Relaxed structures from a DFT study of interstitial O near the interface of monoclinic HfO2(001) on amorphous SiO2

They can include metastable forms and reference structures, such as a clean host or a free molecule. Learned potentials proposed many of the starting structures, and made any amorphous part.

A periodic cell (Hf50O178Si39), relaxed in r2SCAN:
267
Lattice="11.4649 0 0 0.1224 11.5557 0 0 0 26.6217" pbc="T T T"
O 10.543 1.804 0.149
O 0.555 4.053 0.09
O 2.944 8.605 0.139
O 7.988 8.787 0.115
O 3.503 11.299 0.098
O 1.208 6.712 0.215
O 6.28 4.126 0.309
O 2.865 2.277 0.539
O 9.684 5.304 0.494
O 0.658 9.302 0.557
O 7.522 0.204 0.706
Hf 5.744 11.377 0.73
O 5.508 6.969 0.847
Hf 3.591 6.751 1.039
Hf 10.064 8.995 1.002
Hf 0.856 2.218 1.242
Hf 7.868 4.461 1.273
Hf 4.842 3.167 1.383
Hf 9.206 0.751 1.456
Hf 0.211 5.568 1.594
Hf 2.502 10.092 1.577
Hf 6.912 7.952 1.702
O 1.276 0.298 1.792
O 8.405 2.655 1.84
O 3.717 4.843 1.765
O 5.957 9.696 1.916
O 10.707 7.33 2.009
O 5.592 1.44 2.385
O 7.859 6.147 2.489
O 10.239 10.668 2.455
O 1.025 3.765 2.556
O 3.408 8.366 2.61
O 8.709 8.666 2.748
O 10.917 1.742 2.767
O 6.401 4.012 2.837
O 1.823 6.281 2.774
O 3.989 10.976 2.768
O 3.688 2.847 3.271
O 10.45 5.114 3.262
O 1.373 9.745 3.312
O 8.281 0.558 3.378
O 6.036 7.591 3.558
Hf 0.325 0.001 3.683
Hf 7.265 2.298 3.719
Hf 2.75 4.607 3.691
Hf 9.606 6.97 3.736
Hf 4.969 9.351 3.77
Hf 4.108 1.045 4.055
Hf 1.901 7.928 4.145
Hf 10.983 3.341 4.174
Hf 6.452 5.673 4.191
Hf 8.796 10.279 4.153
O 2.064 0.805 4.4
O 8.976 3.079 4.496
O 4.448 5.42 4.455
O 6.783 10.06 4.479
O 11.35 7.585 4.552
O 6.017 1.3 5.085
O 1.445 3.635 5.094
O 8.359 5.917 5.137
O 10.693 10.544 5.105
O 3.788 8.247 5.181
O 11.263 1.455 5.349
O 6.727 3.777 5.391
O 2.194 6.091 5.377
O 9.077 8.383 5.389
O 4.498 10.726 5.362
O 1.509 8.951 5.95
O 3.745 2.002 5.953
O 10.639 4.321 6.019
O 6.1 6.56 6.091
O 8.441 11.178 6.068
Hf 1.73 1.742 6.278
Hf 6.42 10.959 6.333
Hf 8.612 4.032 6.371
Hf 4.069 6.371 6.363
Hf 10.985 8.655 6.352
Hf 5.48 2.741 6.745
Hf 10.058 0.418 6.773
Hf 0.924 5.098 6.756
Hf 7.836 7.347 6.802
Hf 3.253 9.658 6.754
O 8.971 2.126 7.04
O 2.228 11.423 7.012
O 4.485 4.51 7.078
O 6.824 9.107 7.105
O 11.428 6.88 7.185
O 6.409 1.028 7.736
O 1.801 3.37 7.673
O 11.047 10.259 7.741
O 8.73 5.657 7.767
O 4.168 7.969 7.779
O 0.249 1.316 7.916
O 7.151 3.64 7.994
O 2.606 5.941 7.985
O 4.938 10.54 7.961
O 9.481 8.223 8.059
O 2.181 9.336 8.533
O 4.506 2.469 8.593
O 11.448 4.851 8.621
O 6.863 7.095 8.718
O 9.192 0.185 8.803
Hf 3.498 4.239 8.938
Hf 1.256 11.128 8.873
Hf 8.105 1.916 8.973
Hf 5.838 8.842 8.982
Hf 10.384 6.543 9.055
Hf 4.962 0.611 9.312
Hf 0.305 2.975 9.264
O 9.736 2.972 9.433
Hf 7.266 5.229 9.414
Hf 2.686 7.552 9.424
O 2.912 0.377 9.524
Hf 9.534 9.769 9.468
O 7.533 9.689 9.745
O 5.244 4.99 9.781
O 0.678 7.147 9.903
O 2.19 3.23 10.238
O 6.842 0.854 10.398
O 0.632 1.101 10.449
O 9.101 5.53 10.394
O 4.606 7.786 10.383
O 11.477 10.127 10.387
O 7.44 3.379 10.582
O 2.998 5.622 10.586
O 5.276 10.294 10.588
O 9.84 8 10.752
O 4.553 1.599 11.104
O 2.295 8.763 11.055
O 11.39 3.889 11.184
Hf 2.575 1.313 11.344
Hf 9.351 3.694 11.524
O 6.854 6.119 11.478
O 9.193 10.585 11.451
Hf 10.673 0.219 11.611
O 9.508 1.727 11.65
Hf 4.863 5.969 11.583
Hf 0.339 8.235 11.687
Hf 7.195 10.519 11.748
Hf 6.376 2.233 11.93
Hf 3.934 9.537 11.915
Hf 1.642 4.602 11.956
O 2.817 11.127 12.136
O 5.181 3.972 12.443
O 1.588 6.718 12.415
Hf 8.491 7.042 12.35
O 7.407 8.719 12.36
O 2.673 2.931 12.751
O 9.424 5.01 13.047
O 4.063 7.693 12.954
O 7.422 0.64 13.139
O 7.824 3.054 13.193
O 10.576 7.116 13.151
O 5.249 10.717 13.226
O 0.173 0.408 13.269
O 3.411 5.338 13.292
O 0.902 9.206 13.369
Si 4.069 3.361 13.513
Si 2.781 6.844 13.523
O 4.988 1.87 13.605
O 0.54 4.764 13.606
Si 10.679 5.613 13.903
Si 8.205 1.768 14.113
Si 4.71 0.351 14.259
O 7.976 6.91 14.288
O 9.796 1.731 14.47
O 3.134 0.45 14.616
Si 10.936 0.601 14.705
O 2.182 7.467 14.884
Si 1.222 8.816 14.895
O 3.79 3.529 15.064
O 10.223 10.841 15.131
O 10.489 5.475 15.506
O 7.562 1.838 15.587
O 5.503 0.295 15.66
O 0.705 0.852 15.727
O 11.341 8.549 15.747
O 2.019 9.992 15.673
Si 2.12 0.026 15.799
Si 7.942 7.439 15.793
O 8.724 8.864 15.902
Si 10.14 9.566 16.13
O 6.446 7.695 16.344
Si 6.333 1.393 16.522
Si 4.174 3.618 16.613
O 5.487 2.722 16.891
O 4.394 5.191 16.867
O 8.585 6.425 16.904
Si 10.026 5.72 17.034
O 2.824 0.378 17.203
O 2.948 3.032 17.49
O 4.234 7.776 17.602
O 10.286 10.097 17.639
Si 5.788 8.26 17.7
O 11.093 6.709 17.762
O 6.084 9.833 17.809
O 6.833 0.721 17.897
Si 3.794 6.246 17.936
O 9.957 4.425 18.047
O 2.203 6.118 17.96
Si 2.693 1.617 18.236
O 1.2 1.588 18.81
Si 0.851 6.415 18.775
Si 6.781 10.925 18.778
O 6.354 7.64 19.101
Si 9.874 10.453 19.156
O 4.483 5.812 19.341
O 8.257 10.492 19.306
O 3.828 1.447 19.357
O 10.425 0.311 19.542
Si 10.524 4.287 19.59
O 0.453 5.116 19.657
O 1.11 7.697 19.698
Si 0.086 1.388 19.955
Si 5.81 6.436 20.027
O 5.753 11.152 20.012
O 10.767 2.782 20.087
O 10.524 9.335 20.136
O 7.022 5.393 20.208
O 1.61 10.121 20.501
Si 4.607 0.722 20.568
Si 0.548 8.886 20.602
O 9.515 4.919 20.679
O 0.881 0.953 21.318
O 5.567 1.805 21.279
Si 8.081 5.006 21.374
O 3.445 0.087 21.527
O 5.322 6.864 21.521
Si 1.994 11.244 21.624
O 7.585 3.559 21.976
O 5.082 4.234 22.029
O 0.5 8.411 22.149
Si 6.084 2.979 22.243
O 8.141 6.179 22.519
Si 4.96 5.74 22.628
O 1.64 10.588 23.081
O 3.496 5.866 23.233
Si 0.724 9.284 23.486
O 6.004 2.349 23.747
O 5.982 5.864 23.879
Si 7.402 6.605 23.916
O 10.753 9.733 24.045
O 7.159 8.171 24.232
O 10.182 0.656 24.366
O 1.8 4.495 24.445
O 11.204 2.97 24.46
O 3.551 1.408 24.601
O 1.391 8.386 24.644
O 8.288 10.43 24.558
Si 3.268 5.106 24.654
O 10.843 5.527 24.762
Si 4.862 2.368 24.874
Si 9.822 10.744 24.862
O 4.266 3.859 24.963
Si 0.375 4.316 25.096
Si 11.122 1.588 25.245
O 8.261 6.017 25.159
Si 7.303 9.381 25.317
O 1.173 1.082 25.706
Si 9.758 6.22 25.74
O 3.481 6.131 25.823
O 5.975 10.158 25.768
Si 2.811 1.076 26.002
O 10.201 7.725 26.02
Si 1.44 8.2 26.239
O 5.314 1.786 26.344
O 10.012 10.752 26.479

A periodic cell (Hf100O357Si78, charge +2, net moment 2 μB), relaxed in HSE06:
535
Lattice="11.5873 11.5557 0 -11.3424 11.5557 0 0 0 26.6217" pbc="T T T"
O -0.956 1.827 0.106
O 0.529 4.077 0.061
O 2.905 8.643 0.124
O -3.506 8.825 0.11
O 7.951 8.833 0.089
O -8.001 11.322 0.088
O 3.46 11.325 0.095
O -0.838 13.388 0.122
O 0.657 15.632 0.054
O 3.018 20.191 0.094
O 1.201 6.735 0.24
O 1.316 18.286 0.214
O -5.155 15.694 0.314
O 6.298 15.7 0.305
O -1.817 5.305 0.525
O 0.61 9.309 0.545
O -8.54 13.851 0.516
O 2.924 13.855 0.516
O -1.701 16.857 0.504
O 0.73 20.862 0.505
Hf 5.706 11.405 0.649
O -3.867 11.813 0.64
O 7.593 11.817 0.614
Hf -5.755 11.4 0.664
O -5.993 7.009 0.782
O 5.478 7.004 0.758
Hf 3.57 6.777 0.956
Hf -1.448 9.013 0.985
Hf 3.682 18.334 0.955
Hf -1.327 20.569 0.956
Hf 0.8 2.233 1.213
Hf -3.692 4.493 1.244
Hf 0.924 13.787 1.222
Hf -3.557 16.039 1.251
Hf -2.198 12.34 1.422
Hf 9.263 12.344 1.395
Hf -6.596 14.743 1.381
Hf 4.862 14.745 1.37
Hf -9.04 10.1 1.542
Hf 0.141 5.583 1.586
Hf 2.425 10.107 1.564
Hf 0.263 17.139 1.571
Hf -4.623 7.996 1.679
Hf 6.839 7.998 1.659
O 3.639 4.898 1.768
O -10.132 11.87 1.775
O 1.335 11.874 1.798
O -3.005 14.24 1.84
O 8.451 14.247 1.814
O 3.756 16.453 1.764
O -5.594 9.734 1.893
O 5.859 9.73 1.873
O -0.816 7.354 2.022
O -0.697 18.906 1.999
O -1.312 10.692 2.435
O 10.145 10.694 2.397
O -5.848 13.011 2.372
O 5.61 13.014 2.353
O 0.926 3.776 2.543
O -3.7 6.172 2.47
O 1.047 15.336 2.542
O -3.58 17.727 2.457
O -8.157 8.363 2.573
O 3.301 8.357 2.586
O -0.624 1.749 2.736
O -2.829 8.678 2.735
O 8.634 8.672 2.706
O 1.691 6.268 2.832
O -7.593 10.967 2.782
O 3.873 10.967 2.788
O -0.498 13.301 2.753
O -5.016 15.578 2.831
O 6.445 15.584 2.824
O 1.817 17.829 2.813
O -1.126 5.116 3.233
O -7.781 14.406 3.225
O 3.68 14.408 3.224
O -1.015 16.662 3.215
O 1.269 9.742 3.29
O -3.176 12.112 3.307
O 8.283 12.117 3.275
O 1.387 21.294 3.263
O -5.545 7.594 3.508
O 5.91 7.586 3.484
Hf -11.106 11.557 3.64
Hf 2.643 4.614 3.684
Hf -1.952 6.97 3.711
Hf 4.856 9.349 3.732
Hf -6.605 9.355 3.74
Hf 0.357 11.555 3.665
Hf -4.177 13.846 3.686
Hf 7.289 13.851 3.668
Hf 2.765 16.176 3.679
Hf -1.83 18.525 3.691
Hf -7.35 12.609 4.022
Hf 4.115 12.615 4.016
Hf -0.586 3.353 4.147
Hf 1.788 7.93 4.127
Hf -2.769 10.305 4.121
Hf 8.693 10.305 4.078
Hf -0.464 14.911 4.149
Hf 1.91 19.491 4.116
Hf -5.13 5.693 4.167
Hf -5.004 17.251 4.157
O 6.679 10.037 4.444
O -9.385 12.349 4.409
O 2.081 12.346 4.423
O -2.59 3.041 4.51
O 4.342 5.393 4.478
O -4.779 10.049 4.468
O -2.461 14.566 4.544
O 4.462 16.961 4.473
O -0.221 7.558 4.586
O -0.097 19.115 4.56
O 10.567 10.555 5.04
O -5.458 12.873 5.049
O 6.003 12.879 5.026
O 1.323 3.641 5.1
O -3.231 5.939 5.124
O -0.886 10.551 5.1
O 1.445 15.193 5.099
O -3.107 17.486 5.107
O -7.802 8.254 5.16
O 3.664 8.252 5.162
O -0.29 1.472 5.332
O -7.065 10.724 5.344
O 4.397 10.722 5.34
O 2.088 6.079 5.414
O -2.489 8.392 5.386
O -0.169 13.022 5.36
O -4.711 15.337 5.385
O 6.749 15.343 5.381
O 2.205 17.637 5.404
O -2.369 19.945 5.356
O 1.387 8.974 5.926
O 8.307 11.311 5.91
O -7.724 13.609 5.9
O 3.741 13.606 5.898
O -0.826 15.965 5.938
O 1.507 20.535 5.911
O -0.946 4.397 5.954
O 5.979 6.604 6.039
O -3.147 11.313 5.973
O -5.487 6.588 6.061
Hf 1.617 1.744 6.269
Hf -2.961 4.064 6.33
Hf -0.584 8.63 6.342
Hf -5.159 10.969 6.289
Hf 6.312 10.971 6.261
Hf 1.744 13.296 6.274
Hf -2.832 15.618 6.336
Hf -0.467 20.191 6.32
Hf 3.957 6.363 6.351
Hf 4.069 17.934 6.356
Hf -8.34 9.665 6.734
Hf 3.131 9.663 6.726
Hf 10.049 11.984 6.695
Hf -6.001 14.315 6.702
Hf 5.463 14.32 6.695
Hf 0.797 5.069 6.768
Hf -3.752 7.358 6.78
Hf -1.392 11.978 6.753
Hf 0.912 16.637 6.761
Hf -3.619 18.917 6.76
O -9.307 11.453 7.038
O 4.391 4.54 7.135
O -4.751 9.117 7.084
O 6.743 9.135 7.089
O 2.145 11.44 7.056
O 9.128 13.808 7.133
O 4.508 16.101 7.122
O -2.276 13.83 7.232
O -0.004 18.426 7.23
O -0.12 6.866 7.253
O 6.366 12.62 7.642
O -0.445 21.846 7.637
O 1.675 3.371 7.706
O -0.544 10.263 7.732
O -5.073 12.621 7.674
O 1.779 14.926 7.705
O -2.76 17.23 7.745
O -2.86 5.667 7.775
O -7.437 7.973 7.769
O 4.021 7.969 7.764
O 0.127 1.303 7.943
O -6.655 10.54 7.92
O 4.823 10.529 7.903
O 2.474 5.931 8.028
O -2.092 8.2 8.04
O 0.261 12.84 7.971
O -4.295 15.184 7.977
O 7.171 15.194 7.993
O 2.591 17.487 8.026
O -1.969 19.766 8.021
O 2.024 9.291 8.505
O 8.976 11.656 8.51
O -7.032 13.991 8.527
O 4.424 14 8.517
O 2.151 20.867 8.503
O -0.283 4.722 8.618
O -2.428 11.655 8.599
O -0.214 16.258 8.59
O -4.751 7.061 8.705
O 6.683 7.051 8.664
Hf 3.344 4.205 8.949
Hf -5.774 8.819 8.93
Hf 5.705 8.826 8.917
Hf -10.361 11.121 8.862
Hf 1.138 11.092 8.891
Hf -3.443 13.41 8.893
Hf 8.081 13.45 8.895
Hf 3.49 15.796 8.942
Hf -1.238 6.494 9.026
Hf -1.087 18.098 9.043
Hf 4.915 12.164 9.222
Hf 9.403 9.85 9.345
Hf -6.642 12.155 9.278
Hf 0.34 14.485 9.331
Hf 0.183 2.896 9.364
Hf -4.347 5.214 9.436
Hf 2.577 7.543 9.412
Hf -2.055 9.795 9.393
Hf -4.218 16.782 9.386
Hf 2.635 19.122 9.444
O 2.914 11.794 9.621
O 7.41 9.565 9.72
O -4.055 9.657 9.654
O -8.628 11.825 9.663
O 5.239 16.467 9.847
O -1.803 2.47 9.882
O -6.21 16.444 9.853
O 0.668 18.662 9.917
O 0.542 7.122 9.956
O -1.647 13.726 10.14
O 6.752 12.43 10.247
O -0.069 21.702 10.196
O 2.04 3.19 10.291
O -4.752 12.401 10.257
O 2.165 14.787 10.265
O -2.358 16.936 10.333
O -2.479 5.429 10.408
O -7.016 7.748 10.391
O 4.448 7.757 10.37
O -0.198 10.203 10.417
O 0.478 1.009 10.543
O -6.331 10.242 10.499
O 5.147 10.261 10.485
O 0.72 12.634 10.486
O -3.943 14.847 10.487
O 7.503 14.875 10.539
O 2.865 5.614 10.589
O 2.981 17.176 10.624
O -1.742 7.987 10.726
O -1.636 19.486 10.723
O 4.509 13.207 11.008
O 2.125 8.886 11.057
O 8.984 10.986 11.121
O -7.024 13.189 11.055
O 2.254 20.392 11.106
O -0.191 3.886 11.248
O -2.477 10.892 11.229
O -0.098 15.454 11.208
Hf 2.588 12.815 11.396
O -4.732 6.04 11.532
Hf -0.972 12.121 11.476
Hf -9.014 12.765 11.532
O -4.588 17.7 11.509
Hf -2.212 3.659 11.604
Hf 4.751 5.936 11.591
Hf 0.205 8.238 11.575
Hf -4.451 10.494 11.572
Hf 7.077 10.508 11.576
Hf -2.15 15.299 11.599
Hf 4.839 17.494 11.624
Hf 0.249 19.826 11.7
Hf 10.764 11.557 11.827
Hf -5.231 13.821 11.757
Hf 6.296 13.807 11.798
Hf -7.596 9.453 11.901
Hf 3.845 9.557 11.879
Hf 1.583 4.603 11.99
Hf 1.668 16.182 12.006
O -4.174 8.649 12.12
Hf -3.083 7.039 12.347
O -8.418 11.137 12.334
O 7.522 8.822 12.386
O 2.883 11.189 12.364
Hf -2.933 18.661 12.418
O 1.504 6.891 12.461
O -6.37 15.437 12.457
O 5.12 15.422 12.48
O 1.591 18.42 12.553
O -0.331 21.41 12.691
O 2.527 2.911 12.837
O -4.136 12.373 12.831
O 9.77 13.234 12.819
O 2.64 14.438 12.805
O 7.333 12.275 12.877
O -1.769 13.466 12.865
O -7.456 7.685 12.996
O 3.99 7.797 12.966
O 5.438 10.583 13.01
O 0.192 11.734 13.007
O -3.843 14.789 13.044
O -2.087 5.049 13.065
O -0.917 7.178 13.123
O -5.979 10.556 13.075
O -10.637 12.202 13.142
O 7.771 14.674 13.056
O -2.004 16.57 13.098
O 3.323 5.431 13.211
O -0.846 18.67 13.181
O 3.395 16.925 13.264
Si 2.735 6.906 13.51
O -2.111 9.58 13.527
Si -7.362 14.688 13.536
Si 4.087 14.691 13.53
O 0.504 4.862 13.602
O -6.592 13.185 13.586
O 4.873 13.181 13.563
O 0.573 16.341 13.619
Si 2.835 18.423 13.587
Si 8.378 13.292 13.665
Si -3.194 13.449 13.674
Si -0.832 5.679 13.908
O -3.007 10.266 13.892
Si -0.745 17.185 13.944
O 1.171 9.568 14.045
Si -6.33 11.646 14.225
Si 5.128 11.643 14.195
O 1.719 21.361 14.247
O -3.367 7.07 14.341
Si 0.513 11.07 14.403
O -3.275 18.538 14.374
Si -10.646 11.265 14.453
O 3.869 11.001 14.933
O 2.258 7.339 14.987
O 10.776 11.007 15.041
O -7.469 15.118 15.041
O -7.543 11.047 15.059
O 3.969 15.06 15.051
O 2.411 18.946 15.054
O -0.807 10.79 15.296
O 8.269 13.247 15.282
O -3.224 13.378 15.287
Si 1.463 8.67 15.414
O 6.186 11.825 15.381
O -5.213 11.862 15.354
O 1.529 11.896 15.35
O -0.981 5.459 15.506
O -0.91 16.98 15.535
Si 1.725 20.344 15.524
O 8.944 9.121 15.631
O -9.836 11.947 15.697
Si -3.145 19.23 15.809
Si -3.345 7.497 15.886
O 0.179 20.192 15.936
O 0.001 8.417 16.003
Si -0.987 21.332 16.025
O -2.553 8.915 16.085
Si 2.767 11.127 16.078
Si 6.957 12.944 16.247
Si -1.114 9.556 16.317
Si -8.573 11.116 16.288
Si -4.514 12.995 16.255
O -4.837 7.736 16.416
O 6.724 7.85 16.418
O 2.296 9.612 16.427
O -5.439 14.312 16.497
O 6.052 14.285 16.455
Si 4.657 15.128 16.503
Si -6.832 15.161 16.514
O -9.015 9.588 16.657
O 4.656 5.177 16.819
O 4.835 16.7 16.794
O -2.703 6.473 16.984
O -2.364 18.411 16.991
Si -1.296 5.692 17.082
Si -1.109 17.404 17.083
O 3.319 11.897 17.354
O 10.306 10.349 17.514
O -7.941 11.874 17.547
O -7.932 14.518 17.492
O 3.556 14.512 17.5
O 4.49 7.747 17.614
O 0.217 18.158 17.613
O -0.099 6.574 17.712
O -6.993 7.71 17.679
O -4.163 12.323 17.676
O 7.285 12.317 17.694
Si -5.476 8.3 17.779
Si 6.009 8.322 17.771
O -5.185 9.882 17.811
O -0.958 10.141 17.778
Si 4.065 6.206 17.928
O 6.263 9.905 17.851
Si 4.254 17.695 17.942
O 2.47 6.105 18.053
O 2.678 17.508 18.104
O -1.397 4.449 18.156
O -1.324 16.197 18.181
Si 3.083 13.197 18.296
Si -8.313 13.225 18.37
O 1.465 1.63 18.724
Si -4.469 11.054 18.673
Si 7.015 11.052 18.707
O 1.527 13.217 18.694
Si 1.07 6.384 18.802
Si 1.287 17.92 18.791
Si 10.066 10.554 19.084
O -4.886 7.713 19.18
O 6.556 7.694 19.172
O 4.799 5.739 19.288
O -3.035 10.642 19.319
Si -1.418 10.554 19.258
O 8.459 10.633 19.321
O 5.031 17.229 19.275
O 10.83 11.895 19.531
O -0.696 11.948 19.589
O 4.047 13.112 19.561
O 1.477 19.258 19.649
Si -0.754 4.293 19.675
O 0.635 5.13 19.719
O 1.191 7.728 19.664
O -7.38 13.277 19.667
Si -0.666 15.931 19.674
O 0.735 16.738 19.736
O -5.538 11.369 19.833
Si 0.377 1.413 19.909
O 5.971 11.338 19.902
Si 0.46 13.022 19.905
O -0.596 20.895 19.915
Si 6.035 6.443 20.049
O -0.344 14.402 20.033
O -0.428 2.783 20.085
Si -5.378 6.448 20.054
O -0.818 9.42 20.243
O -4.133 5.47 20.293
O -4.079 16.99 20.276
O -9.652 10.11 20.463
O 1.767 10.112 20.5
Si 0.851 20.453 20.506
Si 0.678 8.904 20.613
Si 4.91 12.297 20.642
Si -6.532 12.333 20.659
O -1.723 4.841 20.848
O -1.63 16.448 20.859
O -10.146 12.522 21.249
O 1.31 12.565 21.226
O 5.869 13.323 21.418
Si -3.174 5.001 21.503
O 5.423 6.834 21.503
O -6.024 6.85 21.491
O -7.651 11.526 21.539
O -5.518 13.271 21.477
Si -3.092 16.58 21.491
Si -9.249 11.204 21.601
Si 2.183 11.233 21.609
O 3.788 11.527 21.553
O -6.15 15.75 21.995
O 5.317 15.781 21.985
O 7.831 15.137 22.086
O -3.626 15.155 22.106
O 0.671 20.016 22.058
O 0.629 8.413 22.151
Si -5.117 14.552 22.349
Si 6.325 14.561 22.319
Si 5.012 5.698 22.579
Si 5.146 17.281 22.575
O -3.102 17.761 22.622
O -3.174 6.165 22.656
O -9.706 10.564 23.037
O 3.526 5.82 23.132
O 1.719 10.618 23.057
O 3.66 17.406 23.131
Si 0.892 20.861 23.415
Si 0.785 9.326 23.467
O 6.157 13.991 23.837
O -5.457 5.848 23.851
O -5.286 14.012 23.876
O -5.35 17.39 23.858
Si -4.051 6.598 23.964
O -0.658 9.794 23.998
Si -3.956 18.165 23.952
O -0.534 21.356 23.966
O -4.313 8.163 24.239
O 7.114 8.17 24.231
O -1.193 12.241 24.35
O 10.275 12.243 24.329
O -0.246 2.985 24.424
O 1.729 4.625 24.385
O -0.111 14.532 24.425
O 1.853 16.192 24.371
O -3.159 10.404 24.511
O 8.305 10.4 24.482
Si 3.226 5.152 24.58
O 1.384 8.413 24.647
O -7.801 12.983 24.587
O 3.644 12.981 24.582
Si 3.353 16.715 24.567
O 1.477 19.929 24.597
O -0.719 5.513 24.765
Si -1.635 10.755 24.825
Si 9.828 10.755 24.796
O -0.599 17.058 24.75
Si -6.52 13.975 24.893
Si 4.934 13.969 24.869
O 4.29 15.436 24.921
O -7.175 15.437 24.957
Si 0.338 4.346 25.07
Si 0.467 15.901 25.063
Si -0.363 1.607 25.205
Si -0.244 13.165 25.222
O -3.168 17.587 25.247
O -3.289 6.025 25.279
Si -4.165 9.396 25.29
Si 7.29 9.407 25.271
O 3.447 6.199 25.731
O -5.494 10.182 25.719
O 5.965 10.199 25.697
O -10.199 12.646 25.681
O 1.259 12.641 25.702
O 3.581 17.743 25.733
Si -1.644 17.767 25.75
Si -1.76 6.215 25.772
O -1.299 7.717 26.03
Si -8.562 12.651 25.979
Si 2.899 12.651 25.982
O -1.183 19.269 26.005
Si 1.406 8.215 26.233
Si 1.52 19.762 26.192
O 5.347 13.375 26.343
O -1.477 10.761 26.447
O 9.983 10.759 26.417
O -6.111 13.371 26.364
